Computed values

| Compound | Space group | Method | Remark | Result |
|---|---|---|---|---|
| Na2ZnSiSe4 | I-4 | PET-OMAD-S (machine-learned potential) | - | stiffness matrix element C11 61.45 GPa; stiffness matrix element C12 24.87 GPa; stiffness matrix element C13 26.72 GPa; stiffness matrix element C33 23.71 GPa; stiffness matrix element C44 16.52 GPa |
| CaTl2SiSe4 | I-42m | PET-OMat-S (machine-learned potential) | - | stiffness matrix element C11 35.78 GPa; stiffness matrix element C12 10.78 GPa; stiffness matrix element C13 14.85 GPa; stiffness matrix element C33 58.90 GPa; stiffness matrix element C44 -0.31 GPa |
| CuNa2RbS2 | I4/mmm | PBEsol | doubtful: the cell is unstable against strain in DFT | stiffness matrix element C11 39.98 GPa; stiffness matrix element C12 9.93 GPa; stiffness matrix element C13 22.29 GPa; stiffness matrix element C33 50.53 GPa; stiffness matrix element C44 -8.54 GPa |
| Al (aluminum) | I4/mmm | PBEsol | doubtful: the cell is unstable against strain in DFT | stiffness matrix element C11 36.07 GPa; stiffness matrix element C12 114.7 GPa; stiffness matrix element C13 65.46 GPa; stiffness matrix element C33 124.2 GPa; stiffness matrix element C44 34.68 GPa |
| AgSi2SrZn2 | P-3m1 | HSE06 | doubtful: the cell is unstable against strain in DFT | stiffness matrix element C11 131.5 GPa; stiffness matrix element C12 56.29 GPa; stiffness matrix element C13 38.01 GPa; stiffness matrix element C33 68.84 GPa; stiffness matrix element C44 -13.73 GPa |
| Sr2CaBN3 | P4/mmm | SevenNet-l3i5 (machine-learned potential) | - | stiffness matrix element C11 114.4 GPa; stiffness matrix element C12 37.22 GPa; stiffness matrix element C13 35.91 GPa; stiffness matrix element C33 64.13 GPa; stiffness matrix element C44 -4.71 GPa |
| PtZn | Pm-3m | LDA | doubtful: the cell is unstable against strain in DFT | stiffness matrix element C11 157.3 GPa; stiffness matrix element C12 250.6 GPa; stiffness matrix element C44 102.0 GPa |
| NbO8ScZr2 | I-4 | SevenNet-0+D3(BJ) (machine-learned potential) | - | stiffness matrix element C11 343.4 GPa; stiffness matrix element C12 136.1 GPa; stiffness matrix element C13 87.29 GPa; stiffness matrix element C33 283.6 GPa; stiffness matrix element C44 24.35 GPa |
| Al4InN4Sb | R3m | PET-OMat-S (machine-learned potential) | - | stiffness matrix element C11 199.0 GPa; stiffness matrix element C12 94.53 GPa; stiffness matrix element C13 30.36 GPa; stiffness matrix element C33 47.92 GPa; stiffness matrix element C44 -99.05 GPa |
| Cu2RuTi | F-43m | HSE06 | doubtful: the cell is unstable against strain in DFT | stiffness matrix element C11 174.3 GPa; stiffness matrix element C12 182.3 GPa; stiffness matrix element C44 82.34 GPa |
| NaLaO2 (sodium lanthanum oxide) | R3m | PET-MAD-S 1.6 (machine-learned potential) | doubtful: the cell is unstable against strain in DFT | stiffness matrix element C11 96.80 GPa; stiffness matrix element C12 91.66 GPa; stiffness matrix element C13 2.28 GPa; stiffness matrix element C33 86.65 GPa; stiffness matrix element C44 -365.1 GPa |
| Al3MgO | Pm-3m | PBEsol | doubtful: the cell is unstable against strain in DFT | stiffness matrix element C11 42.97 GPa; stiffness matrix element C12 77.41 GPa; stiffness matrix element C44 -72.40 GPa |
| Al2Pt3Sc | P4/mmm | PBEsol | doubtful: the cell is unstable against strain in DFT | stiffness matrix element C11 161.5 GPa; stiffness matrix element C12 217.4 GPa; stiffness matrix element C13 144.2 GPa; stiffness matrix element C33 300.0 GPa; stiffness matrix element C44 79.73 GPa |
| NaO4RbSe | I-4 | PBEsol | - | stiffness matrix element C11 37.41 GPa; stiffness matrix element C12 19.40 GPa; stiffness matrix element C13 18.75 GPa; stiffness matrix element C33 24.09 GPa; stiffness matrix element C44 -0.16 GPa |
| LaO3P | R3m | PET-OMAD-S (machine-learned potential) | - | stiffness matrix element C11 57.53 GPa; stiffness matrix element C12 171.4 GPa; stiffness matrix element C13 26.32 GPa; stiffness matrix element C33 43.42 GPa; stiffness matrix element C44 -7.93 GPa |
| Be4PbSSe4 | I-4m2 | PBEsol | doubtful: the cell is unstable against strain in DFT | stiffness matrix element C11 122.7 GPa; stiffness matrix element C12 23.76 GPa; stiffness matrix element C13 51.64 GPa; stiffness matrix element C33 128.7 GPa; stiffness matrix element C44 -844.9 GPa |
| CuHfPdSn2 | I-4m2 | PBEsol | doubtful: the cell is unstable against strain in DFT | stiffness matrix element C11 109.3 GPa; stiffness matrix element C12 135.2 GPa; stiffness matrix element C13 109.4 GPa; stiffness matrix element C33 162.3 GPa; stiffness matrix element C44 30.64 GPa |
| Pt3SbZn2 | P-3m1 | SevenNet-l3i5 (machine-learned potential) | - | stiffness matrix element C11 193.1 GPa; stiffness matrix element C12 144.0 GPa; stiffness matrix element C13 117.3 GPa; stiffness matrix element C33 120.8 GPa; stiffness matrix element C44 8.14 GPa |
| In3Te2W | I4/mmm | PBEsol | doubtful: the cell is unstable against strain in DFT | stiffness matrix element C11 64.66 GPa; stiffness matrix element C12 103.4 GPa; stiffness matrix element C13 26.49 GPa; stiffness matrix element C33 24.38 GPa; stiffness matrix element C44 13.76 GPa |
| Pt5SiAs | P4/mmm | HSEsol | doubtful: the cell is unstable against strain in DFT | stiffness matrix element C11 250.1 GPa; stiffness matrix element C12 292.7 GPa; stiffness matrix element C13 201.0 GPa; stiffness matrix element C33 310.5 GPa; stiffness matrix element C44 2.54 GPa |
| beta′-Cu4Ti | - | EAM (force field) | - | stiffness matrix element C11 112.2 GPa; stiffness matrix element C12 55.78 GPa; stiffness matrix element C13 55.99 GPa; stiffness matrix element C33 75.60 GPa; stiffness matrix element C44 41.02 GPa |
| AlGaNiZn | F-43m | SevenNet-l3i5 (machine-learned potential) | doubtful: the cell is unstable against strain in DFT | stiffness matrix element C11 108.8 GPa; stiffness matrix element C12 125.8 GPa; stiffness matrix element C44 34.53 GPa |
| In2YZr | Fm-3m | HSE06 | doubtful: the cell is unstable against strain in DFT | stiffness matrix element C11 47.96 GPa; stiffness matrix element C12 91.26 GPa; stiffness matrix element C44 29.92 GPa |
| As3GaIn3N | R3m | MACE-MPA-0 (machine-learned potential) | - | stiffness matrix element C11 46.65 GPa; stiffness matrix element C12 82.68 GPa; stiffness matrix element C13 38.80 GPa; stiffness matrix element C33 117.4 GPa; stiffness matrix element C44 15.84 GPa |
| Cu3Ti | Fm-3m | EAM (force field) | - | stiffness matrix element C11 102.3 GPa; stiffness matrix element C12 107.0 GPa; stiffness matrix element C44 77.89 GPa |
| Ag2GeO6Te | R3 | PBEsol | doubtful: the cell is unstable against strain in DFT | stiffness matrix element C11 210.2 GPa; stiffness matrix element C12 107.6 GPa; stiffness matrix element C13 72.95 GPa; stiffness matrix element C33 138.5 GPa; stiffness matrix element C44 -5.84 GPa |
| GeSb3 | R-3m | HSE06 | - | stiffness matrix element C11 89.52 GPa; stiffness matrix element C12 38.67 GPa; stiffness matrix element C13 18.99 GPa; stiffness matrix element C33 27.39 GPa; stiffness matrix element C44 -4.45 GPa; highest zone-center phonon frequency of the computed cell 173.1 cm^-1 |
| AlYZr | P4/nmm | MACE-MPA-0 (machine-learned potential) | - | stiffness matrix element C11 71.27 GPa; stiffness matrix element C12 71.08 GPa; stiffness matrix element C13 51.12 GPa; stiffness matrix element C33 108.1 GPa; stiffness matrix element C44 26.66 GPa |
| HfHgS2 | R-3m | PET-OMAD-S (machine-learned potential) | - | stiffness matrix element C11 85.54 GPa; stiffness matrix element C12 10.50 GPa; stiffness matrix element C13 -3.44 GPa; stiffness matrix element C33 25.41 GPa; stiffness matrix element C44 -0.50 GPa |
| Ti2Pt2GeC | R3m | PET-OMAD-S (machine-learned potential) | doubtful: the cell is unstable against strain in DFT | stiffness matrix element C11 225.1 GPa; stiffness matrix element C12 154.2 GPa; stiffness matrix element C13 137.1 GPa; stiffness matrix element C33 245.9 GPa; stiffness matrix element C44 -78.36 GPa |
| AlInNiPd | F-43m | SevenNet-l3i5 (machine-learned potential) | - | stiffness matrix element C11 133.3 GPa; stiffness matrix element C12 140.2 GPa; stiffness matrix element C44 -1.71 GPa |
| Hf2N4Si | P-3m1 | PBEsol | doubtful: the cell is unstable against strain in DFT | stiffness matrix element C11 211.6 GPa; stiffness matrix element C12 141.7 GPa; stiffness matrix element C13 111.1 GPa; stiffness matrix element C33 348.8 GPa; stiffness matrix element C44 -38.91 GPa |